Computed values

compound	symmetry	system	experimental value	functional	remark	result
La14YAl	P4/mmm	-	-	mBEEF	-	electronic DOS in a window of about ±0.4 eV centered on the Fermi energy 1.483 states/eV per atom
TaW3	Immm	(100) surface, 9.5 Å film	-	DFT (PBEsol)	-	electronic DOS in a window of about ±0.2 eV centered on the Fermi energy 0.797 states/eV per atom
A15 V3Sn	-	point defect Sb_Sn, 1 of 8 replaced	-	r2SCAN+SOC	-	electronic DOS in a window of about ±0.4 eV centered on the Fermi energy 1.208 states/eV per atom
RhAg8	I4/mmm	(001) surface, 8.1 Å film	-	vdW-DF-C09	doubtful	electronic DOS in a window of about ±0.2 eV centered on the Fermi energy 0.341 states/eV per atom
orthorhombic La2Pt3HfGe4	C222	point defect As_Ge (site 1 of 3), 1 of 12 replaced	-	DFT (r2SCAN)	-	cell length a 6.125 Å; cell length b 6.128 Å; c lattice constant 10.80 Å; mean dopant–neighbour distance over the 4 closest atoms 2.515 Å; per-atom volume change ΔV/V_0 0.169 %
orthorhombic CaNiIn4(110) surface	Cmcm	8.5 Å thick	-	r2SCAN+rVV10	-	vacuum work function 3.76 eV
hexagonal ZrPtSi	P63mc	-	-	HSE12s	-	electronic DOS in a window of about ±0.2 eV centered on the Fermi energy 0.190 states/eV per atom
tetragonal Zr2Rh2Ag(100) surface	P4/mbm	11.2 Å thick	-	r2SCAN+SOC	-	vacuum work function 3.78 eV
tetragonal Mg2CuAl(110) surface	P4mm	8.5 Å thick	-	DFT (PBEsol)	-	calculated bandgap energy 0.00 eV
Zn2GaMg	P-1	-	-	hybrid DFT (HSE06)	-	calculated bandgap energy 0.00 eV
monoclinic BaSrTl4S4	P2/m	-	-	r2SCAN+rVV10+SOC	-	cell volume per atom 29.6 Å3/atom
monoclinic Ge8S3Se4Te	Pm	point defect Se_S^× (site 3 of 3), 32-atom simulation cell	-	DD-PBE0+SOC	-	calculated largest spacing between adjacent energy levels near the Fermi level 1.101 eV; calculated electronic gap between occupied and empty levels 1.101 eV
monoclinic Cd8ZrTi3O16	P2	-	-	vdW-DF-cx	-	calculated bandgap energy 1.85 eV
trigonal Pd7Cu2	P-31m	-	-	DFT (PBEsol)	-	electronic DOS in a window of about ±0.4 eV centered on the Fermi energy 1.276 states/eV per atom
monoclinic GaSi2GeC3N	Pm	-	-	HSE06+BSE	-	index of refraction n at a wavelength of 589 nm accounting for electron-hole attraction 2.716
Mg2PdBi	P4/mmm	neutral Pd-on-Mg antisite, 32-atom cell	-	MS1	-	electronic DOS in a window of about ±0.4 eV centered on the Fermi energy 0.341 states/eV per atom
tetragonal Pu2Pt2In(100) surface	P4/mbm	11.3 Å thick	-	DFT (r2SCAN)	not the ground state	vacuum work function 3.15 eV
PtCoNiCu3	Cm	-	-	DFT (PBEsol)	-	electronic DOS in a window of about ±0.4 eV centered on the Fermi energy 0.922 states/eV per atom; spin polarization P close to the Fermi level -47.04 %; maximum atom-resolved spin moment 1.593 Bohr magnetons; formation energy referenced to the Amm2 phases of PtNi2Cu3 and PtCo2Cu3 5.829 meV atom⁻¹
Ag3Sn	-	(0001) film, about 7 Å thick	-	DFT (LDA)	doubtful	electronic DOS in a window of about ±0.2 eV centered on the Fermi energy 0.322 states/eV per atom
monoclinic SnHfNb2S8	P2/m	point defect Sn_Nb^× (site 1 of 2), 24-atom simulation cell, with respect to the elemental phases	-	PET-OMat-S (machine-learned potential)	doubtful: it includes the strain energy of another functional's geometry	defect formation enthalpy ΔH_f 2.06 eV
orthorhombic NaLi2AsO4	Pmn21	point defect Pt_Li, with 12.5% platinum	-	DFT (r2SCAN)	-	cell length a 7.155 Å; cell length b 5.235 Å; c lattice constant 5.031 Å; mean dopant–neighbour distance over the 4 closest atoms 2.328 Å; per-atom volume change ΔV/V_0 3.484 %
willemite-type zinc germanate	-	point defect Bi_Ge, 1 of 6 replaced	undoped Zn2GeO4 (R-3): band gap 4.68 eV	OFR2	-	calculated largest spacing between adjacent energy levels near the Fermi level 0.724 eV; calculated electronic gap between occupied and empty levels 0.129 eV
tetragonal Y4ScAs5(100) surface	I4/m	9.0 Å thick	-	BLYP	doubtful: it includes the strain energy of another functional's geometry	surface energy 0.68 J/m2
Sn4GeSi9	Cm	neutral Sn vacancy (site 1 of 4), 42-atom cell	-	DFT (r2SCAN)	-	electronic DOS in a window of about ±0.4 eV centered on the Fermi energy 0.150 states/eV per atom
rhombohedral WSiC2	R3m	-	-	DFT (PBEsol)	-	softest optical mode frequency at q = 0 (negative if unstable) 132.7 cm⁻¹
trigonal YPtPdIn	P-3m1	-	-	hybrid DFT (HSE06)	-	electronic DOS in a window of about ±0.4 eV centered on the Fermi energy 0.455 states/eV per atom
rhombohedral Ir4Co(0001) surface	R-3m	10.8 Å thick	-	PBEsol+SOC	-	vacuum work function 5.58 eV
monoclinic tungsten diphosphide	-	point defect S_P (8-fold site), 1 of 24 replaced	-	PET-MAD-S 1.6 (machine-learned potential)	-	substitutional energy 0.45 eV
tetragonal Co3Ag2Cu2(100) surface	I4mm	6.6 Å thick	-	DFT (r2SCAN)	-	magnetization M 0.81 μB/atom
SrCa2Pt9	R-3m	Zr substituting for Sr, 1 in 4	-	DFT (r2SCAN)	-	cell length a 5.378 Å; c lattice constant 26.61 Å; mean dopant–neighbour distance over the 20 closest atoms 3.354 Å; per-atom volume change ΔV/V_0 -0.563 %
NbW2SnS8	P3m1	neutral W vacancy (site 2 of 2), 36-atom cell, from the pure elements	-	rVV10	-	defect formation enthalpy ΔH_f 4.31 eV
YbAg2Si2	I4/mmm	(100) surface, 8.3 Å film	-	HISS	doubtful: it includes the strain energy of another functional's geometry	surface energy 1.17 J/m2